Compound, System, Functional, Remark, Result
aqueous cleavage of the Si-O bond of Si(OSiH3)2(O⁻)-OSiH3 (a cluster model of SiO2 in an alkali) by F⁻, "with 3 extra explicit water molecules and 1 M etchant, via an associative route", r²SCAN-D4/SMD//B3LYP-D4, this method missed its lab check; a structure keeps a stray imaginary mode; continuum solvation is poor at so high a charge, activation free energy at 25 °C (largest rise from the reactants or any earlier minimum) 68.1 kJ mol⁻¹; common logarithm of the transition-state theory (TST) rate per bond per second in 1 molar etchant at 25 °C 0.9
amorphous indium gallium oxide with an atomic In:Ga ratio of 1:1, "In atom (bonded to 5 O and 1 H; to 5 O without the defect; 2.14 Å from the defect) at an O vacancy holding one H (charge -1; as H on metal; the missing O was bonded to 3 In and 1 Ga; nearest metals Ga at 1.9 Å, In at 2.4 Å, In at 2.6 Å, In at 2.7 Å and In at 3.1 Å)", r2SCAN, "such values missed their lab check, which had only other elements; a learned potential made the glass; it may ionize in a larger cell; metals trap two of the electrons, and in HSE06 such forms are almost never as stable as charge +1; includes a lasting rearrangement of the glass", ¹¹⁵In quadrupolar coupling constant C_Q -177 MHz; electric-field-gradient (EFG) asymmetry η 0.28
"α-AlF3(01-12), six-coordinated site", "top Al atom (originally bonded to 6 F) carrying 2 SCH3 (the surface has 2 F fewer), lateral cell area of 1.92 nm²", r²SCAN+rVV10, -, atomic charge of Al from Bader analysis 2.56 e; combined Bader charge of the ligands -1.43 e; Al atom outward displacement -0.06 Å; shortest aluminum–surface bond length 1.81 Å; number of surface bonds retained by the Al atom 4
gas-phase dissociation Zr(OMe)4(PH3) → Zr(OMe)4 + PH3, -, ωB97M-V//ωB97X-D3(BJ), not checked against measurements, 0 K bond dissociation energy 0.07 eV